First-principles data

YP3O9 (Cc) was studied in DFT (r2SCAN) (remark: signs depend on the cell's orientation), where its NLO coefficient d32 equals 0.68 pm/V, its NLO coefficient d11 equals 0.36 pm/V, its NLO coefficient d33 equals -0.26 pm/V, its NLO coefficient d13 equals -0.14 pm/V, its NLO coefficient d31 equals -0.12 pm/V and its NLO coefficient d12 equals -0.04 pm/V. Sr3Sc4O9 (R3, no. 146) was studied in DFT (r2SCAN) (remark: signs depend on the cell's orientation), where its NLO coefficient d11 equals -0.82 pm/V, its NLO coefficient d33 equals 0.75 pm/V, its NLO coefficient d22 equals -0.30 pm/V and its NLO coefficient d31 equals -0.29 pm/V.